DFT results

Within AFQMC on cohesion (against r2SCAN), InTlS₂ (No. 166) is found to have an auxiliary-field quantum Monte Carlo correction to the cohesive energy of 0.16 eV/atom.

t-Se was studied in diffusion Monte Carlo on cohesion (with LDA's fixed nodes, against r2SCAN+rVV10), where its ΔE_coh (DMC − DFT) equals -0.26 eV/atom.

Within DFT-r2SCAN, VGe₂ (No. 180) is found to have a modulus of elasticity in shear of 114 GPa and a modulus of elasticity of 271 GPa.

Within DFT-r2SCAN, Zn₂KRb₂F₇ (No. 139) is found to have a net magnetic moment μ of 0.00 Bohr magnetons per atom.